With PBEsol, we obtain for chromium iron gallium nitride (Cr$_2$FeGaN) (P4/mmm) (+2.4% biaxial strain in the (001) plane) an energy relative to the unstrained cell of 19.42 meV/atom and a mean in-plane stress, positive in tension of 11.69 GPa. With PBEsol, we obtain for Mg3Pd4Ga2 (P-3m1) (-2.4% biaxial strain in the (0001) plane) (remark: doubtful) an energy relative to the unstrained cell of 14.02 meV/atom. Calculations on intermetallic CoPt$_7$ (I4/mmm) (+0.8% biaxial strain in the (001) plane) with SevenNet-0 (machine-learned potential) yield an energy relative to the unstrained cell of 0.785 meV/atom and a mean in-plane stress, positive in tension of 0.910 GPa. With CHGNet 0.3.0 (machine-learned potential), we obtain for lithium chromium iron oxide (Li$_4$CrFe$_3$O$_8$) (P2/m) (-0.8% biaxial strain in the (001) plane) an energy relative to the unstrained cell of 0.939 meV/atom and a mean in-plane stress, positive in tension of -1.985 GPa. Calculations on intermetallic VCrPt$_6$ (P4/mmm) (+0.75% biaxial strain in the (001) plane) with MACE-MPA-0 (machine-learned potential) yield an energy relative to the unstrained cell of 1.746 meV/atom and a mean in-plane stress, positive in tension of 2.414 GPa. Calculations on intermetallic Cu$_2$InGa$_4$ (C2/m) (+3% biaxial strain in the (100) plane) with r2SCAN (remark: doubtful) yield an energy relative to the unstrained cell of 10.57 meV/atom. With MACE-MPA-0 (machine-learned potential), we obtain for niobium vanadium molybdenum silicide (NbV$_3$Mo$_2$Si$_2$) (Pmm2) (+1% uniaxial strain along [010]) an energy relative to the unstrained cell of 1.488 meV/atom and a uniaxial stress, positive in tension of 3.278 GPa. With PBEsol, we obtain for ordered Rb$_{1.5}$K$_{0.5}$CaPb (Pm) (+1.5% biaxial strain in the (100) plane, other dimensions held) an energy relative to the unstrained cell of 1.264 meV/atom and a mean in-plane stress, positive in tension of 0.311 GPa.